Simulation summary

DFT-PBEsol predicts that Zn₂PtY₃ (#123) has an electronic density of states near the Fermi level (within about 0.2 eV) of 0.669 states/eV per atom, a G_VRH of 39.98 GPa, an aggregate Young's modulus Y (VRH) of 103.0 GPa, a c11 of 130.1 GPa, a c12 of 60.92 GPa and a c13 of 60.07 GPa. DFT-r2SCAN predicts that NbRu2 (Immm) has an electronic density of states near the Fermi level (within about 0.2 eV) of 1.281 states/eV per atom, an average band velocity magnitude at EF of 3.546 10⁵ m/s, a G_VRH of 80.20 GPa, an aggregate Young's modulus Y (VRH) of 217.8 GPa, a νH of 0.358 and a longitudinal wave velocity of the polycrystalline aggregate of 5.775 km s⁻¹. DFT-r2SCAN predicts that AuCaSi₂ (#194) has an electronic density of states near the Fermi level (within about 0.2 eV) of 0.244 states/eV per atom. TM predicts that AgCo₂Zr₂ (#71) (+1.5% (001) biaxial strain, out-of-plane dimension fixed) has an electronic density of states near the Fermi level (within about 0.2 eV) of 0.689 states/eV per atom, an electron spin polarization in an energy window around EF of 5.66 % and a highest spin moment of any atom of 0.649 μ_B. r2SCAN+SOC predicts that BeHg₄S₄Te (#44) has an electronic density of states near the Fermi level (within about 0.2 eV) of 0.067 states/eV per atom. DFT-HSE06 predicts that NiSiP (F-43m) has an electronic density of states near the Fermi level (within about 0.2 eV) of 0.407 states/eV per atom and an average band velocity magnitude at EF of 7.338 10⁵ m/s. DFT-PBEsol gives ZnAg₂Au (#139) (lattice parameters set to AuCu₂Zn values) an electronic density of states near the Fermi level (within about 0.2 eV) of 0.249 states/eV per atom, an average band velocity magnitude at EF of 13.08 10⁵ m/s, a direction-averaged ωp of 9.326 eV, an intraband plasma frequency ωp (E ∥ ab) of 9.136 eV, a c-axis unscreened plasma energy of 9.695 eV and a product of resistivity and electron mean free path, averaged over directions of 7.600 10⁻¹⁶ Ω m². r2SCAN+rVV10 gives awaruite (FeNi₃) (-2% [110] uniaxial strain) an electronic density of states near the Fermi level (within about 0.2 eV) of 0.580 states/eV per atom, an average band velocity magnitude at EF of 3.908 10⁵ m/s, an electron spin polarization in an energy window around EF of -55.54 %, a highest spin moment of any atom of 3.188 μ_B, an E(ε) − E(0) of 4.523 meV/atom and a uniaxial tensile stress (negative in compression) of -6.801 GPa. Experimentally, unstrained FeNi3 (Pm-3m) has an ordered moment of 3 μB (for Fe, ordered alloy, approximate value, neutron scattering). AM05 gives RhNb₃ (#223) an electronic density of states near the Fermi level (within about 0.2 eV) of 0.770 states/eV per atom. DFT-HSE06 gives ZrCo2BSi (I4mm) an electronic density of states near the Fermi level (within about 0.2 eV) of 0.301 states/eV per atom, a G_VRH of 154.9 GPa, an aggregate Young's modulus Y (VRH) of 378.0 GPa, a c11 of 410.0 GPa, a c12 of 147.4 GPa and a c13 of 142.1 GPa. DFT (LDA) predicts that TaWS3Te (P3m1) (+3% uniaxial strain along [1-100]) has an electronic density of states near the Fermi level (within about 0.2 eV) of 0.447 states/eV per atom. optB86b-vdW gives AuV₂ (#12) (uniaxial strain ∥ [001]: -2.4%, transverse dimensions constant) an electronic density of states near the Fermi level (within about 0.2 eV) of 1.005 states/eV per atom.